Simulation summary

At the r2SCAN+rVV10 level, Cs₂PtBr₄ (space group P4/mmm) shows an atomic volume of 40.3 A^3/atom.
At the r2SCAN+U+rVV10 level, NH₄FeCl₃ (space group P1) shows an electron density-of-states effective mass of 19 m0, an effective density of states in the conduction band at 300 K of 2.1e+21 cm⁻³, a spacing of the two lowest conduction bands in the spin channel of the CBM of 0.06 eV, a hole effective mass mp* of 7.7 m0, a mdh* of 8.1 m0 and a valence band effective density of states Nv at 300 K of 5.8e+20 cm⁻³.
At the DFT (r2SCAN) level, NiRh₂Pd (space group P4/mmm) shows a maximum ρλ over the transport axes of 6.71 ×10⁻¹⁶ Ω m² and a transport spin polarisation of 9 %.
At the DFT (r2SCAN) level, Ba₃Au₂Ge₂ (space group Immm) shows a CIELAB lightness L* of 70, a CIELAB a* (+ red, − green) of -3, a CIELAB b* of 3 and a chroma C* of 4.
At the DFT (r2SCAN) level, Nd3AgSiS7 (space group P63) shows a bulk elastic modulus of 72 GPa.
At the DFT (r2SCAN) level, NbMnSi (space group P4/nmm) shows a heat of formation of -0.57 eV per atom.
According to r2SCAN+rVV10, TlBi₂ (space group P6/mmm) has a CIELAB lightness L* of 86, a CIELAB a* (+ red, − green) of 5, a CIELAB b* of 5 and a chroma C* of 7.
According to hybrid DFT (HSE06), YInGa₂S₆ (space group C2/c) has a computed E_gap of 2.36 eV.
According to DFT (r2SCAN), LuZn3N3 (space group P63/mmc) has an in-plane (ab) hole effective mass of 0.60 m0 and a hole effective mass along the c axis of 3.3 m0.
At the DFT (r2SCAN) level, TiMnIrAl (space group I4̄m2) shows a net magnetic moment μ of 0.00 μB per atom.
At the DFT (r2SCAN) level, BiCuSF₂ (space group Cmcm) shows an energy separation between the two highest valence bands of 0.14 eV.
At the DFT (r2SCAN) level, ScIrCuAl (space group F4̄3m) shows a Re(ε) at 633 nm of -2.9 and an imaginary permittivity ε″ at 633 nm of 9.7.
According to DFT (r2SCAN), Pt₂TiAl (space group Pmmn) has a CIELAB lightness L* of 76, a CIELAB a* (+ red, − green) of 3, a CIELAB b* of 1 and a chroma C* of 3.
At the r2SCAN shifted to the HSE06 gap level, K₅InMo₄O₁₆ (space group C2/c) shows a zero-frequency electronic refractive index of 1.85, a clamped-ion dielectric permittivity ε(∞) of 3.43, a real part of the complex refractive index at 589 nm of 1.89, a static electronic birefringence of 0.047, a birefringence at 589 nm of 0.051 and an Abbe number Vd of 32.
According to DFT (r2SCAN), KNO (space group C2/m) has an electron density-of-states effective mass of 5.9 m0, an effective density of states in the conduction band at 300 K of 3.6e+20 cm⁻³, a gap to the next-higher conduction band of 3.88 eV, a hole effective mass mp* of 3.3 m0, a mdh* of 6.5 m0 and a valence band effective density of states Nv at 300 K of 4.1e+20 cm⁻³.
According to DFT (r2SCAN), Ti₁₀GaSb₆ (space group P3̄1m) has an occupation n_5s per Sb atom of 1.5, a normalized first moment of the occupied Sb 5s projected density of states about EF of -10.60 eV, an occupation n_5p per Sb atom of 3.7 and a normalized first moment of the occupied Sb 5p projected density of states about EF of -4.03 eV.
At the r2SCAN+rVV10 level, Mg₂In₂Te₅ (space group P3̄m1) shows a bulk elastic modulus of 30 GPa.
At the r2SCAN+rVV10 level, LiAlI4 (space group I-4) shows a bulk elastic modulus of 10 GPa.
According to r2SCAN shifted to the HSE06 gap, AcMg2TaN4 (space group Pmn21) has an a-axis refractive index at 589 nm of 2.44, an index of refraction along b at a wavelength of 589 nm of 2.38 and a refractive index at 589 nm for light polarized along c of 2.38.
According to r2SCAN+rVV10, LiTl2LaCl6 (space group P21/c) has an energy above the convex hull of 58 meV/atom, a cohesive energy per atom of 3.86 eV per atom, a mass per unit volume of 4.59 g/cc and a formation energy with SOC of -1.980 eV per atom.
According to r2SCAN+rVV10, C₂₀H₂₈Cd₃N₂O₂₀ (space group P1̄) has a computed minimum direct band gap of 3.29 eV.
According to DFT (r2SCAN), the 193Ir Mössbauer spectrum of MgTiRhIr (space group F4̄3m) has an Ir isomer shift δ (vs. Ir metal) of 0.80 mm/s and a ΔEQ(Ir) of 0.00 mm/s.
According to DFT (r2SCAN), CuGaTeS (space group I2₁2₁2₁) has a bulk elastic modulus of 66 GPa.
According to DFT (r2SCAN), MnAl₂ (space group C2/c) has a logarithmic volume derivative of the magnetic moment of 1.48 and a hydrostatic bulk modulus of 95.2 GPa.
According to DFT (r2SCAN), Rh₆In₃Sn₂B₂ (space group P6̄2m) has an imaginary part of the dielectric constant due to interband transitions at 3 eV of 12 and an imaginary part of the dielectric constant due to interband transitions at 5 eV of 9.8.
At the r2SCAN+rVV10 level, K₂YPuS₄ (space group P2/m) shows an abs(m_spin) on Pu (SOC) of 4.54 μB and a net spin magnetic moment including spin–orbit interaction of 4.85 μB per formula unit.
According to DFT (r2SCAN), Mn₂AgAu₉ (space group P4/mmm) has a Fermi-level DOS projected onto Mn 3d orbitals (per eV per Mn atom) of 0.28, a Fermi-level DOS projected onto Ag 4d orbitals (per eV per Ag atom) of 0.029 and a Fermi-level DOS projected onto Au 5d orbitals (per eV per Au atom) of 0.11.
At the DFT (r2SCAN) level, TaRuPtCu (space group F4̄3m) shows a heat of formation of -0.39 eV per atom.
According to DFT (r2SCAN), the 99Ru Mössbauer spectrum of Sc₂TiRu₅Si₂ (space group P4/mbm) has a ⟨δ⟩ relative to Ru metal of -0.24 mm/s.
According to hybrid DFT (HSE06), cubic perovskite CsCdF3 (space group Pm-3m) has a computed minimum direct band gap of 6.71 eV and a computed band gap including spin-orbit coupling of 5.41 eV.
According to r2SCAN+rVV10, C₈H₅F₆NO₄S₂ (space group Fdd2) has an electron density-of-states effective mass of 11 m0, an effective density of states in the conduction band at 300 K of 8.8e+20 cm⁻³, a gap to the next-higher conduction band of 0.00 eV, a hole effective mass mp* of 3.7 m0, a mdh* of 8.5 m0 and a valence band effective density of states Nv at 300 K of 6.2e+20 cm⁻³.
According to DFT (r2SCAN), LaNiPdSnSb (space group P4/nmm) has a Fermi-level DOS projected onto Sb 5s orbitals (per eV per Sb atom) of 0.020 and a Fermi-level DOS projected onto Sb 5p orbitals (per eV per Sb atom) of 0.31.